Computed values

Within PBEsol on HSE06 geometries, a pair made of H in an interstitial position and B incorporated on the C sublattice in 3C-CSi in F-43m (3C polytype, charge +1, spin 1/2, about C2v symmetry, nucleus: C with 4 Si at 1.87 to 1.89 Å, 3.12 Å from the atom with the most spin, mean of 4 alike) (remark: probably depends on the cell's size) is found to have a ¹³C Fermi contact term a of 1.29 MHz, a ¹³C anisotropic hyperfine parameter b (A∥ = a + 2b) of 2.42 MHz and a Voronoi spin population of the atom of 0.021 electrons.
A pair made of S at a substitutional site and N at a substitutional site in C in Fd-3m (charge +2, spin 1/2, about C3v symmetry, nucleus: C with 4 C at 1.52 to 1.54 Å, 5.35 Å from the atom with the most spin, mean of 3 alike) was studied in DD-PBE0 on HSE06 geometries, where its ¹³C Fermi contact term a equals 7.67 MHz, its ¹³C anisotropic hyperfine parameter b (A∥ = a + 2b) equals 1.00 MHz and its Voronoi spin population of the atom equals 0.007 electrons.